The etch step (*Ge)GeBr3 + HF(g) + H2O(g) → *GeH + GeBr3F(g) + H2O(g) (HF breaking the last Ge-Ge back bond, with H2O as the proton's relay) on Ge(111) surface with each topmost Ge atom bonded to one H atom (in-plane cell area of 1.25 nm²) was studied in r²SCAN+rVV10, where its change in the cell's outward dipole (at the transition state, from the surface before the step) equals -0.01 e Å, its Hirshfeld charge of the reacting F atom (at the transition state) equals -0.23 e, its Hirshfeld charge of the reacting O atom (at the transition state) equals -0.14 e and its change in the cell's outward dipole (after the step, with any gaseous product gone, from the surface before the step) equals 0.41 e Å.
Within r²SCAN+rVV10, the reaction In-O-H* + TiCl4 → In-O-TiCl3* + HCl (next cycle's ligand exchange; following O-H* + InMe3 → O-InMe2* + CH4 and then O-InMe2* + H2O → O-InMe(OH)* + CH4 and then O-InMe(OH)* + H2O → O-In(OH)2* + CH4; the grafted In is bonded to one O and one OH of the surface) on α-cristobalite SiO₂(101) slab with 4.9 single Si–OH groups per square nanometer of surface (simulation cell of area 1.63 nm²) (remark: other bonds change too; the starting surface has a lower form) is found to have a change in the cell's outward dipole (at the transition state, from the surface before the step) of -0.41 e Å, a highest occupied level of the slab (after the step, with any gaseous product gone, relative to vacuum) of -8.27 eV, a lowest unoccupied level of the slab (after the step, with any gaseous product gone, relative to vacuum) of -4.19 eV and a change in the cell's outward dipole (after the step, with any gaseous product gone, from the surface before the step) of -0.49 e Å.
Within r²SCAN+rVV10, the etch step (*Si)GeF3 + HF(g) → *SiH + GeF4(g) (HF breaking the last Ge-Si back bond; once the site has reacted with 2 HF) on H-covered Si₀.₅Ge₀.₅(100) surface (2×1, 1 H on each dimer atom) (at the germanium atom originally bound to fluorine at 1.73, 1.75 and 1.75 Å and to silicon at 2.39 Å, with the 2.39 Å bond being cleaved, 1.22 nm² slab model) (remark: may include the relief of strain in an etched pit; one random arrangement of the alloy) is found to have a change in the cell's outward dipole (after the step, with any gaseous product gone, from the surface before the step) of 0.39 e Å.
Within r²SCAN+rVV10, the reaction Si-H* + Ge(NMe2)4 → Si-Ge(NMe2)3* + HNMe2 (ligand exchange on a hydrogen-ended surface) on H-saturated Si(100)-2×1 (two H per dimer, one on each Si) (simulation cell of area 1.18 nm²) is found to have a change in the cell's outward dipole (after the step, with any gaseous product gone, from the surface before the step) of 0.19 e Å.
Within r²SCAN+rVV10, the reaction Si2H6(g) → SiH3* + SiH3* (dissociative adsorption; SiH3 goes to the N atom and SiH3 to the Ga atom) at two bonded surface atoms (bare Ga and bare N) on GaN(112̄0) (clean surface) (simulation cell of area 1.14 nm²) is found to have a change in the cell's outward dipole (after the step, with any gaseous product gone, from the surface before the step) of 0.06 e Å.